harmonic transition-state theory on rev-vdW-DF2 run on the reaction Ru(tmm)(CO)3* → Ru(CO)3* + tmm* on Ru(0001) precovered with 10.1 H per nm², 1.59 nm² cell, tmm: trimethylenemethane (remark: this method missed its lab check on clean surfaces' barriers; an adsorbed state may be short-lived; the search may have missed a lower arrangement of the layer; DFT didn't follow the whole path; may be too fast, as any rise to the separated fragments isn't counted) finished: log10 of the rate constant of the forward reaction in s⁻¹ at 200 °C = 8.7, log10 of the rate constant of the forward reaction in s⁻¹ at 300 °C = 9.4, log10 of the rate constant of the forward reaction in s⁻¹ at 400 °C = 9.9
harmonic transition-state theory on rev-vdW-DF2 run on the reaction Mo(PhEt)* + O* → Mo* + cyclo[C(CH2CH3)CHCH(O)CHCHCH]* on Mo(111), PhEt: ethylbenzene (remark: this method missed its lab check on barriers; the saddle is only one stage's, and another may be higher; DFT didn't follow the whole path; an earlier saddle may be higher) finished: log₁₀(k1/s⁻¹), forward step, per site with θ = 1 for each adsorbed reactant, T = 200 °C = -12.2, log₁₀(k1/s⁻¹), forward step, per site with θ = 1 for each adsorbed reactant, T = 300 °C = -7.8, log₁₀(k1/s⁻¹), forward step, per site with θ = 1 for each adsorbed reactant, T = 400 °C = -4.8, log10 of the site-normalized backward rate constant in s⁻¹ at unit coverages, 300 °C = 7.2